Simulation summary

Crystal	Space group	System	Method	Remark	Result	lab value
intermetallic Li3Zn	Fm-3m	As incorporated on the Zn sublattice, substituted fraction x = 1/8	PBE+D3(BJ)	doubtful: it includes the strain energy of another functional's geometry	energy of substitution -2.3 eV	-
TaNbN2	P-6m2	(11-20) surface, 5.9 Å film	DFT (PBE)	-	work function Φ 3.9 eV	-
InGa3C3	P-6m2	(11-20) surface, 6.9 Å film	WC	doubtful: it includes the strain energy of another functional's geometry	surface energy 1.5 J m-2	-
HfSiO4	Cmmm	(0 1 0) slab, 9.8 Å slab	DFT (PBEsol)	-	CBM depth below vacuum 5.9 eV	-
MgZn2O3 (magnesium zinc oxide)	P3m1	N incorporated on the O sublattice (next to 3 Mg and 1 Zn), substituted fraction x = 1/12	LDA+U	-	total spin moment ms of the cell 1 Bohr magnetons; largest local magnetic moment (spin contribution) 0.478 Bohr magnetons	-
PtPdSe4 (platinum palladium selenide)	P2_1/c	(0 1 0) slab, 8.7 Å slab	revPBE	doubtful: it includes the strain energy of another functional's geometry	surface energy 0.3 J m-2	-
Na3As-type Na3Sb	-	-	DFT (LDA)	-	theoretical min. direct gap 0.299 eV	band gap = 1.1 eV (hexagonal, Na3As type, n-type)
chalcopyrite ZnGeP2	I-42d	neutral Zn antisite on the Ge site, 32-atom supercell, referenced to the pure elements	LAK	doubtful: it includes the strain energy of another functional's geometry	formation energy 1.2 eV	-
HfPtSi2 (hafnium platinum silicide)	Pmc2_1	-	DFT (LDA)	-	density of states within about 0.2 eV of the Fermi energy 0.497 states/eV per atom	-
RhCuAl2	P4/mmm	-	DFT (PBEsol)	-	cell length a 2.971 angstrom; length of lattice vector c 5.958 angstrom; ρ 6.957 g/cm^3; avg. NN distance rNN 2.574 angstrom; smallest interatomic separation 2.573 angstrom	-
intermetallic Ta2ReRu	Fm-3m	(1 1 0) slab, 9.0 Å slab	DFT (PBEsol)	-	density of states within about 0.2 eV of the Fermi energy 0.703 states/eV per atom	-
LiCl (lithium chloride)	-	thin (110)-oriented layer, approx. thickness 7 Å, Cu instead of the outermost Li	DFT (PBEsol)	-	avg. NN distance rNN 2.296 angstrom; out-of-plane distance between the outermost atoms 5.626 angstrom; substituent–host nearest-neighbor distance in the film 2.259 angstrom	-